crystal & symmetry & system & method & remark & log10 of the permeability in atoms/(m s) (100 °C) & log10 of the permeability in atoms/(m s) (400 °C) & log10 of the permeability in atoms/(m s) (800 °C) \\
\hline
cubic Ni-Al compound NiAl & Pm-3m & O hopping between interstitial positions, at 1 bar O2, assuming a dilute solution and no compound formation & PBEsol + harmonic transition-state theory on rescaled r2SCAN geometries and vibrations & not checked against measurements; rough, as the barrier is comparable to kT; beyond the dilute limit, so only a formal value & 24.4 & 21.4 & 20.0 \\
tetragonal iridium oxide IrO2 & P42/mnm & F hopping between interstitial positions, along the [001] axis of most rapid transport, exposed to HF and H2 at 1 bar each, treated as a dilute solid solution with no compound precipitation & r2SCAN+rVV10 + harmonic transition-state theory on rescaled r2SCAN geometries and vibrations & not checked against measurements & -47.1 & -18.1 & -4.5 \\
tetragonal Ti-Al compound TiAl3 & I4/mmm & Cl hopping between interstitial positions, highest-D direction, (001) in-plane, exposed to HCl and H2 each at 1 bar, Henrian behavior and no compound precipitation assumed & PBEsol + harmonic transition-state theory on rescaled r2SCAN geometries and vibrations & not checked against measurements & -44.5 & -17.0 & -4.2 \\
orthorhombic titanium silicide TiSi2 & Fddd & C hopping between interstitial positions, a < b < c setting, along [100], where transport is fastest, in 1 bar CH4 + 1 bar H2, extrapolated from the dilute limit with compound formation ignored & r2SCAN+rVV10 + harmonic transition-state theory on rescaled r2SCAN geometries and vibrations & not checked against measurements & -24.0 & -1.0 & 9.9 \\
CuAl2 & I4/mcm & I migration by the interstitial mechanism, on the way I takes a site of Al and pushes that atom out, in the fastest direction, along [001], under 1 bar each of HI and H2, as if the solution stayed dilute and no compound formed & r2SCAN + harmonic transition-state theory & not checked against measurements; the small cell strains the interstitial, raising its energy; the small cell strains the saddle, raising its energy; the whole cell distorts at a saddle, so it may depend much on the cell's size; one saddle of the network is mostly a move of host atoms, with an assumed prefactor & -55.7 & -23.4 & -8.3 \\
hexagonal tantalum nitride TaN & P-62m & F hopping between interstitial positions, F kicks out N and occupies its site en route, parallel to [001], the direction of fastest transport, in 1 bar HF + 1 bar H2, dilute-solution approximation, ignoring compound precipitation & r2SCAN + harmonic transition-state theory & not checked against measurements; a lower path may have been missed & -65.5 & -28.4 & -11.2 \\
cubic hafnium nitride HfN & Fm-3m & O hopping between interstitial positions, exposed to H2O and H2 at 1 bar each, extrapolated from infinite dilution, ignoring compound formation & PBEsol + harmonic transition-state theory on rescaled r2SCAN geometries and vibrations & not checked against measurements & -41.7 & -13.9 & -0.9 \\
tetragonal tungsten silicide WSi2 & I4/mmm & B hopping between interstitial positions, along the [001] axis of most rapid transport, exposed to B2H6 and H2 at 1 bar each, treated as a dilute solid solution with no compound precipitation & RPBE + harmonic transition-state theory on rescaled r2SCAN geometries and vibrations & not checked against measurements & -30.1 & -4.3 & 7.8 \\
tetragonal titanium aluminum nitride TiAlN2 & I41/amd & F hopping between interstitial positions, kick-out configuration with F in place of N at the energy minimum, transport along the fastest axis [001], 1 bar F2 atmosphere, hypothetical dilute solution with no compound forming & r2SCAN+rVV10 + harmonic transition-state theory on rescaled r2SCAN geometries and vibrations & not checked against measurements; reaching this path from the most stable site may cost more & -20.1 & -3.2 & 4.7 \\
cubic Pt & Fm-3m & H hopping between interstitial positions, without tunneling correction, p(H2) = 1 bar, dilute limit assumed, compound formation ignored & RPBE + harmonic transition-state theory on rescaled r2SCAN geometries and vibrations & the same calculation in r2SCAN missed its lab check on activation energies; run without spin, though r2SCAN would give the crystal moments; rough, as the barrier is comparable to kT & 9.7 & 14.0 & 16.0 \\
cubic Mo & Im-3m & He hopping between interstitial positions, exposed to helium at 1 bar, assuming the solute remains dilute and no compound precipitates & r2SCAN + harmonic transition-state theory & not checked against measurements; rough, as the barrier is comparable to kT & -58.1 & -24.9 & -9.6 \\
cubic W & Im-3m & O hopping between interstitial positions, at 1 bar O2, assuming a dilute solution and no compound formation & PBEsol + harmonic transition-state theory on rescaled r2SCAN geometries and vibrations & the same calculation in r2SCAN missed its lab check on diffusivities & 6.2 & 11.3 & 13.8 \\
cubic ruthenium silicide RuSi & Pm-3m & O hopping between interstitial positions, at 1 bar O2, assuming a dilute solution and no compound formation & r2SCAN + harmonic transition-state theory & not checked against measurements; reaching this path from the most stable site may cost more & -12.7 & 0.9 & 7.3 \\
Pd & Fm-3m & Cl migration by the interstitial mechanism, under 1 bar of Cl2, as if the solution stayed dilute and no compound formed & r2SCAN + harmonic transition-state theory & not checked against measurements; run without spin, though r2SCAN would give the crystal moments & -29.6 & -8.5 & 1.3 \\
Ir & Fm-3m & N migration by the interstitial mechanism, under 1 bar each of NH3 and H2, as if the solution stayed dilute and no compound formed & r2SCAN + harmonic transition-state theory & this method missed its lab check on diffusivities & -55.7 & -20.2 & -3.6 \\
cubic Ir-Al compound IrAl & Pm-3m & F hopping between interstitial positions, at 1 bar F2, assuming a dilute solution and no compound formation & RPBE + harmonic transition-state theory on rescaled r2SCAN geometries and vibrations & not checked against measurements; the real crystal is probably full of vacancies, unlike this ideal one & -15.4 & -0.5 & 6.5 \\
orthorhombic nickel silicide NiSi & Pnma & F hopping between interstitial positions, F kicks out Si and occupies its site en route, parallel to [010], the direction of fastest transport, in 1 bar F2, dilute-solution approximation, ignoring compound precipitation & r2SCAN + harmonic transition-state theory & not checked against measurements & 1.1 & 8.7 & 12.3 \\
cubic Ni & Fm-3m & H hopping between interstitial positions, ferromagnetic state, H2 pressure of 1 bar, dilute-solution approximation, ignoring quantum tunneling and compound formation & RPBE + harmonic transition-state theory & this method missed its lab check on activation energies & 10.6 & 14.6 & 16.4 \\
cubic Rh-Al compound RhAl & Pm-3m & N hopping between interstitial positions, exposed to NH3 and H2 at 1 bar each, extrapolated from infinite dilution, ignoring compound formation & RPBE + harmonic transition-state theory on rescaled r2SCAN geometries and vibrations & not checked against measurements & -26.1 & -3.9 & 6.6 \\
cubic Cu & Fm-3m & P hopping between interstitial positions, exposed to PH3 and H2 at 1 bar each, extrapolated from infinite dilution, ignoring compound formation & PBEsol + harmonic transition-state theory on rescaled r2SCAN geometries and vibrations & not checked against measurements & -15.5 & 1.9 & 10.2 \\
cubic Os-Al compound OsAl & Pm-3m & Cl hopping between interstitial positions, exposed to HCl and H2 at 1 bar each, extrapolated from infinite dilution, ignoring compound formation & PBEsol + harmonic transition-state theory on rescaled r2SCAN geometries and vibrations & not checked against measurements; the small cell strains the saddle, raising its energy; the barrier differs much at the rougher settings that chose the path & -85.4 & -39.7 & -18.4 \\
cubic Rh & Fm-3m & N hopping between interstitial positions, at 1 bar N2, assuming a dilute solution and no compound formation & r2SCAN + harmonic transition-state theory & this method missed its lab check on diffusivities & -22.0 & -4.1 & 4.3 \\
hexagonal Co & P63/mmc & N hopping between interstitial positions, ferromagnetic, in the fastest direction, within the (001) plane, under 1 bar of N2, as if the solution stayed dilute and no compound formed & PBEsol + harmonic transition-state theory on rescaled RPBE geometries and vibrations & the same calculation in RPBE missed its lab check on diffusivities & -1.6 & 7.2 & 11.4 \\
hexagonal Ru & P63/mmc & P hopping between interstitial positions, along the [001] axis of most rapid transport, exposed to PH3 and H2 at 1 bar each, treated as a dilute solid solution with no compound precipitation & r2SCAN + harmonic transition-state theory & not checked against measurements; the small cell strains the interstitial, raising its energy; the small cell strains the saddle, raising its energy & -34.6 & -9.1 & 2.9 \\